Simulation summary

r2SCAN+rVV10 gives a two-dimensional structure of Ti$_{2}$PSe$_{2}$ (R$\bar{3}$m) (3-layer slab) a work function Φ of 5.46 eV.

DFT-PBEsol predicts that a neutral S-on-Te antisite defect (site 1 of 2) in Ga$_{2}$Ag$_{2}$STe$_{3}$ (C2) (pure-element reservoirs, 32-atom supercell) has an E$_{f}$ of -0.30 eV.

DFT-HSE06 gives GaYSe$_{2}$ (R$\bar{3}$m) an E$_{form}$ of -1.43 eV atom⁻¹.

mBEEF gives CuRbCs$_{4}$Sb$_{2}$ (R$\bar{3}$m) a m$_{e}$* of 0.25 m₀.